First-principles data

compound  space group  system  theory  remark  result
intermetallic TiPtAl  P63/mmc  -1.2% uniaxial strain along [11-20]  r²SCAN  -  mean transverse strain 0.405 %
ordered Hg0.5Mg0.5Se  Pmc21  +2.4% biaxial strain in the (001) plane  r²SCAN  -  lowest optical phonon at the zone centre (negative if imaginary) 21.80 cm⁻¹
Sr2IrRuFe2Si4  C222  -  HSE  doubtful  volume 18 Å³/atom
ordered Sc0.5Al0.5N  P-4m2  -1% biaxial strain in the (001) plane  GW (G0W0@HSE06)  -  theoretical band gap 3.7 eV
HfAlC2  P4/mmm  -1.2% uniaxial strain along [001]  HSE  -  density of states within about 0.2 eV of the Fermi level 0.508 states/eV per atom; mean Fermi velocity 4.837 10⁵ m/s; energy relative to the unstrained cell 1.921 meV/atom; uniaxial stress, positive in tension -4.451 GPa
ordered Mg0.8Cd0.2Se  R3m  -  PET-MAD-S 1.6 (machine-learned potential)  -  elastic constant C44 15.38 GPa; Poisson's ratio (Hill average) 0.338; longitudinal speed of sound in a polycrystal 4.353 km/s; transverse speed of sound in a polycrystal 2.153 km/s; elastic Debye temperature 240.2 K
lutetium zirconium sulfide Lu2Zr2S7  Fd-3m  -  revPBE0  -  theoretical band gap 2.1 eV
ordered Hf0.5Zr0.5Cu  P4mm  -  MACE-MPA-0 (machine-learned potential)  without LO-TO splitting  top optical phonon 171 cm-1